With vdW-DF2, we obtain for Fe15Mn [Pm-3m, #221] a density of states within about 0.4 eV of the Fermi level of 1.065 states/eV per atom, a spin polarisation near the Fermi level of 30.35 % and a largest spin moment on one atom of 2.427 μB. Calculations on V7NbB8 [C2, #5] (+3% biaxial strain in (001), no Poisson relaxation) with DFT (PBEsol) yield a density of states within about 0.4 eV of the Fermi level of 0.391 states/eV per atom, an energy relative to the unstrained cell of 35.89 meV/atom and a mean in-plane stress, positive in tension of 19.31 GPa. With r2SCAN meta-GGA, we obtain for LuMn6Se8 [Fm-3m] (+1% uniaxial strain along [111]) (remark: not the ground state) a density of states within about 0.4 eV of the Fermi level of 0.232 states/eV per atom, a spin polarisation near the Fermi level of 37.63 %, a largest spin moment on one atom of 4.475 μB, an energy relative to the unstrained cell of 0.183 meV/atom and a uniaxial stress, positive in tension of 0.193 GPa. Calculations on Pt9CrSc2 [P4/mmm, #123] with AM05+SOC yield a density of states within about 0.4 eV of the Fermi level of 0.830 states/eV per atom, a largest spin moment on one atom of 2.689 μB and a largest orbital moment on one atom, in size of 0.150 μB. With DFT-LDA, we obtain for PuB12 [Fm-3m, #225] (+3% [001] uniaxial strain) a density of states within about 0.4 eV of the Fermi level of 0.301 states/eV per atom, a spin polarisation near the Fermi level of 34.30 % and a largest spin moment on one atom of 4.211 μB. Calculations on W6Mo2Nb2Ta [Cm, #8] (-3% equibiaxial strain in (100)) with r2SCAN meta-GGA yield a density of states within about 0.4 eV of the Fermi level of 0.419 states/eV per atom, an energy relative to the unstrained cell of 46.34 meV/atom and a mean in-plane stress, positive in tension of -15.63 GPa. Calculations on Hf5SSe4Te5 [P3m1, #156] (lattice fixed to that of Pt5SSe4Te5) with N12 yield a density of states within about 0.4 eV of the Fermi level of 0.299 states/eV per atom. Calculations on LaMn12 [I4/mmm] with HSE06 hybrid DFT yield a density of states within about 0.4 eV of the Fermi level of 0.639 states/eV per atom, a spin polarisation near the Fermi level of -55.90 % and a largest spin moment on one atom of 4.154 μB. Calculations on TiMo2 [P63/mmc] with r2SCAN meta-GGA yield a density of states within about 0.4 eV of the Fermi level of 0.693 states/eV per atom. Calculations on Rh8HfMg3 [P3m1, #156] with rev-vdW-DF2 yield a density of states within about 0.4 eV of the Fermi level of 0.727 states/eV per atom. With AM05, we obtain for V3Cr4 [R-3] a density of states within about 0.4 eV of the Fermi level of 0.882 states/eV per atom. Calculations on RuTi6TeSe [P-62m, #189] with DFT (PBEsol) yield a density of states within about 0.4 eV of the Fermi level of 0.908 states/eV per atom, a shear modulus (Hill average) of 63.87 GPa, a Young's modulus (Hill average) of 166.3 GPa, a highest zone-centre vibration of the computed cell of 313.2 cm⁻¹, an energy relative to the P-6 order of 1.505 meV/atom and a Poisson's ratio (Hill average) of 0.302. With HSEsol, we obtain for Ta2TiSi3C6 [P3m1] (+1% biaxial strain in the (11-20) plane) (remark: doubtful: the average over energy may be far from the value at the Fermi level itself, and can even change the other way) a density of states within about 0.4 eV of the Fermi level of 0.251 states/eV per atom. With LAK, we obtain for Ni3S4 [Fd-3m] (at 12 GPa) a density of states within about 0.4 eV of the Fermi level of 0.536 states/eV per atom. Calculations on TiIn2Te3 [P21/m, #11] with r²SCAN+rVV10 yield a density of states within about 0.4 eV of the Fermi level of 0.508 states/eV per atom. Calculations on SnCdAg2Se4 [Ama2, #40] with SCAN+rVV10 yield a density of states within about 0.4 eV of the Fermi level of 0.321 states/eV per atom.